First-principles data

compound	space group	theory	energy above hull [meV/atom]	cohesive energy [eV/atom]	density [g/cm³]	formation energy with spin-orbit coupling [eV/atom]
orthorhombic KCuPuTe3	Cmcm	r2SCAN+rVV10	7	3.70	6.43	-0.996